DFT results

ZnNiFe4O8 (space group #160) by LDA+U => magnetization M 1.57 Bohr magnetons per atom [experiment: Zn0.5Ni0.5Fe2O4 (alloy, spinel, Fd-3m): saturation moment per atom 0.714 μB (low temperature)]
Au5Ag2 (space group R-3m), +1.5% biaxial strain in the (0001) plane by GGA-PBE => lattice constant a 2.962 angstrom, cell length c 50.08 angstrom, ρ 15.72 g/cc, average nearest-neighbor distance ⟨dNN⟩ 2.925 angstrom, minimum first-shell distance around Au 2.917 angstrom, largest Au–ligand distance in the first coordination shell 2.962 angstrom
ordered Sn0.5Si0.25Ge0.25O2 (space group #1), -0.8% biaxial strain in the (010) plane by GGA-PBEsol => total energy per atom referenced to zero strain 0.308 meV atom⁻¹, half-trace of the in-plane stress tensor (compression negative) -0.333 GPa
GeSb2Se4, two-dimensional (2D) nanosheet, -2% uniaxial strain in its plane, at right angles to a shortest lattice vector by LDA (remark: doubtful: the gap is so narrow that the bands may be crossed or inverted) => calculated Eg^dir 0.392 eV